DFT results

| Formula | Symmetry | Case | Theory | Remark | Result |
|---|---|---|---|---|---|
| AgMgGaTe3 | Cc | - | r²SCAN+rVV10 | - | D_calc 5.18 g/cm^3; energy relative to competing phases 24 meV per atom; energy of cohesion 3.11 eV atom⁻¹ |
| rock-salt SrO | - | - | r2SCAN | - | depth of the hole polaron level 1.32 eV; self-trapping energy of the hole polaron 0.356 eV |
| CeHf7O16 | P1 | - | HSE06 | - | net magnetization 0.0 μ_B/atom |
| SmGeO(10-10) surface | R-3m | - | r2SCAN | - | surface formation energy 1.2 J/m² |
| Ca2CrTaO6(010) surface | P21/c | - | r2SCAN | - | surface formation energy 1.6 J/m² |
| anti-ThCr2Si2-type Er2BiO2 | I4/mmm | - | r2SCAN | - | formation energy -3.0 eV atom⁻¹ |
| Zr2NiGe2(112) surface | C2/m | non-spin-polarized | LDA | - | workfunction 4.6 eV |
| cubic In2O3 | - | hydrogen interstitial defect (H_{i}) | the study of a defect in DD-RSH-CAM (with r²SCAN's lattice and size correction) | - | formation energy of interstitial H⁺ with the Fermi level at the valence band maximum (DD-RSH-CAM, H2 gas reference) -2.95 eV |
| TlSr8Cu15O16 | C2/m | - | HSEsol | - | formation energy -1.4 eV atom⁻¹ |
| Sc6Mg2C(110) surface | Fm-3m | - | r2SCAN | - | surface formation energy 1.4 J/m² |
| AlAsO3 | Pnma | - | HSE06 | - | theoretical direct band gap 5.00 eV; theoretical Eg (with SOC) 4.89 eV; D_calc 5.08 g/cm^3; energy relative to competing phases 277 meV per atom |
| YMoN3 | C2/c | - | r2SCAN | - | net magnetization 0.0 μ_B/atom |
| Sr23CuNb4O32 | Cm | - | r2SCAN | - | formation energy -2.9 eV atom⁻¹ |
| DyNb2Ga4 | I4/mmm | (110) surface | r2SCAN | - | surface formation energy 1.7 J/m² |
| CaNbN2(10-14) surface | R-3m | - | r2SCAN | - | ΔE_ads of undissociated NH3 at the r²SCAN level -0.61 eV |
| Hg27SeS26 | F-43m | - | HSEsol | - | D_calc 7.74 g/cm^3; energy relative to competing phases 1 meV per atom |
| Rb2NaAu2 | C2/c | neutral Na vacancy, Na-rich | r2SCAN | - | ΔEf 0.7 eV |
| monoclinic Y2MoO6 | - | niobium dopant on an yttrium site (Nb_{Y}) | the study of a defect in HSE06 (with r²SCAN's lattice and size correction) | - | ionisation energy of the defect's deepest level with respect to the nearer band edge (HSE06) 0.83 eV |
| Mg3Rh2Cu | P-3m1 | - | r²SCAN+rVV10 | - | formation energy -0.4 eV atom⁻¹ |
| Pb2GeTeSe2 | P3m1 | - | r²SCAN+rVV10 | - | volume per atom 28 Å3/atom |
| La27Pt17Cu(11-1) surface | P1 | - | r2SCAN | - | surface formation energy 0.8 J/m² |
| zinc-blende GaAs | F-43m | interstitial Cd | the study of a defect in DD-RSH-CAM (with r²SCAN's lattice and size correction) | - | DD-RSH-CAM energy separation between the deepest defect level and the nearer of the VBM and CBM 0.38 eV |
| PrCoGe | P4/nmm | - | r2SCAN | - | mean E_vac for a set of vacancies 1.59 eV |
| Si3As4(111) surface | P-43m | - | r²SCAN+rVV10 | may be polar | surface formation energy 1.0 J/m² |
| CuAlSeS(101) surface | I212121 | - | HSE06, as a correction to r²SCAN+rVV10 | from the mean of two faces 0.4 eV apart | IP_HSE06 6.19 eV; hybrid-functional (HSE06) electron affinity at the most stable facet 3.43 eV |
| HgZnGe2Sb4 | I-4 | - | r²SCAN+rVV10 | - | shear modulus 27 GPa; Young's modulus (Y) 70 GPa |
| Y6N5 | C2/m | - | r2SCAN | - | D_calc 5.61 g/cm^3; energy relative to competing phases 10 meV per atom; energy of cohesion 6.20 eV atom⁻¹; D(EF) 0.19 per eV per atom |
| α-NaVO3 | C2/c | - | r2SCAN | - | shear modulus 21 GPa; Young's modulus (Y) 52 GPa |
| RbCuF5 | P4/mmm | - | r2SCAN | - | site magnetic moment (max.) 0.37 μB; Js 0.00 T; E(lowest non-FM order) − E(FM) -37 meV per magnetic atom |
| Mg3Pd3Zn2(010) surface | Immm | - | r2SCAN | - | workfunction 4.0 eV |
| Ag3BiSe4(021) surface | C2/m | - | r²SCAN+rVV10 | - | surface formation energy 0.6 J/m² |
| CaZrV2O8 | I-4m2 | - | r²SCAN+rVV10 | - | theoretical electronic band gap 2.9 eV |